Calculated properties

one adsorbed Fe atom on the bare (110) surface of NiAl, no reaction with the surface; r2SCAN+rVV10 (remark: this method missed its lab check); Eb = E_slab + E_atom − E_slab+atom: 3.55 eV